Computed values

Calculations on ScGe₂TaO₈ (I4̄, No. 82) (on the lattice of ScZr2TaO8) with PBE yield a theoretical band gap of 2.64 eV.
Calculations on GeF₄ (germanium(IV) fluoride) (I4/mmm, No. 139) with HSEsol yield a theoretical band gap of 5.90 eV.
With PBEsol, we obtain for AuYSe2 (P3m1) (on the lattice of AuBiSe2) a theoretical band gap of 0.00 eV.
With GW (G₀W₀@LDA), we obtain for SnSiO₄ (Cmmm, No. 65) a theoretical band gap of 3.84 eV.
With LDA, we obtain for AgCu₃Br₄ (P4̄3m, No. 215) (-2% biaxial strain in the (001) plane) a theoretical band gap of 0.23 eV.
Calculations on CdMgTe₂ (P3m1, No. 156) with PBE+SOC yield a theoretical band gap of 1.27 eV.
Calculations on litharge (lead monoxide) (-1.5% biaxial strain in the (001) plane, other dimensions held) with HSE06@PBE yield a theoretical band gap of 1.74 eV. As measured, unstrained PbO (α, P4/nmm) has a band gap of 1.96 eV (direct).
With PBEsol, we obtain for InY₂N₃ (P3̄m1, No. 164) a theoretical band gap of 0.63 eV.
With PBEsol, we obtain for Mg3SeTe2 (Immm) a theoretical band gap of 0.45 eV.
Calculations on HCoO₂ (Cmcm, No. 63) with r2SCAN (remark: doubtful) yield a theoretical band gap of 0.74 eV.
With HSE06@PBE, we obtain for 4H-carborundum (at 9 GPa) a theoretical band gap of 3.22 eV. Measurements on SiC (4H, P63mc) at ambient pressure find a band gap of 3.26 eV (below 5 K).
Calculations on Co4GeSi3 (P21) (at 2.5 GPa) with LDA yield a theoretical band gap of 0.00 eV.
Calculations on SnZrSr₂O₆ (I4/m, No. 87) with HSE03 yield a theoretical band gap of 5.28 eV.
With rev-vdW-DF2, we obtain for Mo₄S₅SeTe₂ (Cm, No. 8) (+0.75% biaxial strain in the (100) plane) a theoretical band gap of 0.49 eV.
With HSE06, we obtain for ZrI₄ (zirconium(IV) iodide) (P2/c, No. 13) (-2.4% uniaxial strain along [100]) a theoretical band gap of 2.58 eV.
Calculations on BTaO4 (I41/amd) with LDA yield a theoretical band gap of 3.64 eV.